With r2SCAN, from the Fermi surface, we obtain for Be1 Cu4 P2 [Ibam] a mean plasma frequency of 2.02 eV.